Simulation summary

When Zn$_{2}$Mg$_{2}$S$_{2}$SeTe in P1 is calculated with GGA-PBE, the a is 6.699 angstrom, the cell length b is 7.143 angstrom, the cell parameter along the c axis is 8.294 angstrom, the ρ is 3.766 g/cm^3, the mean nearest-neighbour distance is 2.453 angstrom and the min. Zn–1NN distance is 2.363 angstrom.
We ran GGA-PBE on NiLiF$_{4}$ in Cmmm and found that its largest local magnetic moment (spin contribution) is 0.769 μB.
When Li2MnCoP2 in P-4m2 (+1% biaxial strain in the (001) plane, other dimensions held) is calculated with GGA-PBEsol, the softest optical mode frequency at q = 0 (negative if unstable) is 234.6 1/cm.
We ran r²SCAN on SnHfSi$_{2}$O$_{8}$ in Pm ((001) plane strained biaxially by +1%) and found that its effective mass of electrons is 0.49 m_0.
We ran RPBE on Cu2RhCoAl4 in P4/mmm, no. 123 and found that its net magnetic moment μ is 0.08 Bohr magnetons per atom.
When ordered Si$_{0.5}$Ge$_{0.5}$ in I$\bar{4}$m2 is calculated with GGA-PBE, the softest optical mode frequency at q = 0 (negative if unstable) is 72.92 1/cm.
When ordered In$_{0.75}$Al$_{0.25}$N in P$\bar{4}$3m (same cell size and shape as Ga$_{3}$AlN$_{4}$) is calculated with GGA-PBEsol, the softest optical mode frequency at q = 0 (negative if unstable) is 57.06 1/cm, the mean electronic dielectric constant ε$_{∞}$ is 6.218, the mean long-wavelength refractive index is 2.494 and the linear birefringence (e-ray index minus o-ray index) is 0.000.
We ran GGA-PBEsol on Y3InN4 in Pm-3m and found that its ρ is 6.503 g/cm^3, its mean nearest-neighbour distance is 2.408 angstrom, its a is 4.816 angstrom and its average distance from the Y site to its 6 nearest neighbors is 2.408 angstrom.
When SnTiPbSrO$_{6}$ in P4mm is calculated with SevenNet-l3i5+D3(BJ) (machine-learned potential), the volume per atom is 13.0 Å^3/atom.
We ran r²SCAN on a nanosheet of niobium(IV) selenide (NbSe$_{2}$) (biaxial strain ε$_{∥}$ = +1.5%) and found that its average DOS within approximately ±0.2 eV of the Fermi level is 0.941 states/eV per atom, its E$_{strain}$ is 5.939 meV per atom and its avg. in-plane σ$_{2D}$ (tension > 0) is 1.822 N/m.
We ran PW91 on ordered Si$_{0.5}$Ge$_{0.5}$O$_{2}$ in P2$_{1}$ (remark: doubtful) and found that its harmonic mean of the directional hole effective masses is 3.266 m_0.
We ran RPBE on Ta2ZnSi in Pmmm (remark: doubtful) and found that its ⟨v$_{F}$⟩ is 5.684 10⁵ m/s.